Computed values

crystal	space group	theory	result
C15 TaV2	Fd-3m	PBEsol + SOC	plasma energy 3.3 eV; root mean square Fermi speed 0.20 ×10⁶ m/s; states of both spins at Fermi level 1.54 per eV per atom; electron phonon coupling lambda 0.67; transport electron phonon coupling 0.73; phonon energy below which half of the transport coupling lies 26 meV
Ba-Pt-Cu compound BaPt$_{3}$Cu$_{2}$	P6/mmm, #191	r²SCAN	plasma energy 3.6 eV; root mean square Fermi speed 0.54 ×10⁶ m/s; states of both spins at Fermi level 0.31 per eV per atom; electron phonon coupling lambda 0.21; transport electron phonon coupling 0.21; phonon energy below which half of the transport coupling lies 11 meV
Y-Ni-In compound YNiIn$_{2}$	Cmcm, #63	r²SCAN	plasma energy 3.7 eV; root mean square Fermi speed 0.52 ×10⁶ m/s; coupling weighted logarithmic mean phonon energy 13 meV; coupling weighted root mean square phonon energy 15 meV; lambda times mean square phonon energy 58 meV²; phonon energy below which half of lambda lies 13 meV
YPt2B2C	I4/mmm	r²SCAN	plasma energy 5.3 eV; root mean square Fermi speed 0.59 ×10⁶ m/s; states of both spins at Fermi level 0.39 per eV per atom; electron phonon coupling lambda 1.29; transport electron phonon coupling 1.31; phonon energy below which half of the transport coupling lies 13 meV